Simulation summary

Cl in place of Si at the MoSi2(110) (tetragonal) / TiN(111) (Ti-terminated) coincidence interface, one impurity atom per 0.71 nm², near-coincidence match of 4:9 surface cells, in-plane rotation 0.1°, misfit accommodated by straining TiN 0.9% and 0.6%
functional: GGA-PBEsol
remark: the same calculation in r2SCAN missed its lab check; an idealized interface, with no sites tried inside the TiN; the conductor would break within itself first
Rice-Wang change in the work of separation per solute atom (negative if embrittling) (solute on the TiN fracture surface): -4.21 eV

interstitial C at the coincidence interface of B20 CoSi(001) with Ru(0001), interfacial solute density of one atom per 0.96 nm², 5:15 surface cells in coincidence at 11.6°, ruthenium layer strained by 2.5% and -1.4%
functional: r²SCAN
remark: this method missed its lab check; an idealized interface, with no sites tried inside the Ru; the host has moments that may be an artifact; the interface was relaxed in a higher electronic state; the conductor would break within itself first
Rice-Wang change in the work of separation per solute atom (negative if embrittling) (solute on the Ru fracture surface): -1.18 eV
change in the work of separation per area (solute on the Ru fracture surface): -0.20 J/m²